Computed values

orthorhombic magnesium zinc copper oxide (Mg$_2$ZnCu$_2$O$_5$) in Imm2, No. 44 (in the Mg$_2$ZnCd$_2$O$_5$ lattice) was studied in r²SCAN, where its DOS within ~0.2 eV of E$_F$ equals 0.373 states/eV per atom, its spin polarization P close to the Fermi level equals -99.84 % and its highest spin magnetic moment among all atomic sites equals 0.630 μ_B.
Within BEEF-vdW, orthorhombic Cd$_4$Mg$_2$S$_5$Se in Pmm2, No. 25 is found to have a theoretical lowest direct bandgap of 0.641 eV.